First-principles data

Crystal  Symmetry  System  Method  Remark  Result
Zr4Ta2Si4C  C2/m  -  AM05  -  density of states within about 0.4 eV of the Fermi level 0.467 states/eV per atom
NbIr  P4/mmm  Ta-on-Ir substitution, 1/16 substitution  PBEsol  -  density of states within about 0.4 eV of the Fermi level 0.753 states/eV per atom
AgCu₄Zn₈  C2/m  neutral interstitial H, 26-atom supercell  rMS-RPBEl  -  density of states within about 0.4 eV of the Fermi level 0.176 states/eV per atom
Ti₅Ta₃C₄  R3m  neutral Ti vacancy (site 3 of 3), 24-atom supercell  PBEsol  doubtful: the average over energy may be far from the value at the Fermi level itself, and can even change the other way  density of states within about 0.4 eV of the Fermi level 0.601 states/eV per atom
ZrTiSe4  P2/m  In substituting for Ti, 1 in 4  HSE06+D3(BJ)  -  density of states within about 0.4 eV of the Fermi level 0.215 states/eV per atom
Sc3Zn4Sn2  P-62m  -  r2SCAN  -  density of states within about 0.4 eV of the Fermi level 0.428 states/eV per atom; shear modulus (Hill average) 49.81 GPa; Young's modulus (Hill average) 124.9 GPa; elastic constant C11 132.9 GPa; elastic constant C12 52.85 GPa; elastic constant C13 62.79 GPa
Hf₃ZrIn₃  P6₃/m  -  r2SCAN+SOC  -  density of states within about 0.4 eV of the Fermi level 0.647 states/eV per atom
Y₂NiZn  Fm-3m  -  r2SCAN  -  density of states within about 0.4 eV of the Fermi level 0.634 states/eV per atom
B8 aluminum phosphide  -  Cu-on-Al substitution, 1/18 substitution  HSE06  -  density of states within about 0.4 eV of the Fermi level 0.165 states/eV per atom
Sc₂Rh₄Cu₂B  I4/mmm  -  HSE06  -  density of states within about 0.4 eV of the Fermi level 0.197 states/eV per atom
W₅Cr₃N₈  P3m1  Ti-on-Cr substitution (site 1 of 3), 16.7% Ti-doped  r2SCAN  -  density of states within about 0.4 eV of the Fermi level 0.397 states/eV per atom; spin polarisation near the Fermi level 14.42 %; net spin moment of the cell 10.17 μB; largest spin moment on one atom 1.822 μB
Y₃Ir₂Ga₉  C2/m  neutral interstitial O, 28-atom supercell  r2SCAN+D3(BJ)  -  density of states within about 0.4 eV of the Fermi level 0.245 states/eV per atom
Ti₈Al₄CN₃  P-3m1  -  PBEsol  -  density of states within about 0.4 eV of the Fermi level 0.432 states/eV per atom
L21 NbRu₂Al  -  Pd-on-Ru substitution, 1/16 substitution  N12  -  density of states within about 0.4 eV of the Fermi level 0.306 states/eV per atom
ordered W₀.₅Mo₀.₅Ge₀.₅Si₁.₅  Cmcm  -  OFR2  -  density of states within about 0.4 eV of the Fermi level 0.138 states/eV per atom
In₄Sn₅  I4/mmm  Pb-on-Sn substitution (next to 8 In and 4 Sn), 1/15 substitution  PBEsol  doubtful  density of states within about 0.4 eV of the Fermi level 0.462 states/eV per atom